First-principles data

1. InPd (P6/mmm, No. 191), Cd substituting for In (site 2 of 2), 1 in 18: PET-OMat-S (machine-learned potential) substitution energy 0.38 eV
2. Ruddlesden–Popper Sr3V2O7 (I4/mmm), Sc substituting for Sr (9-fold site), 1 in 12: DFT (PBEsol) (remark: doubtful) substitution energy 0.07 eV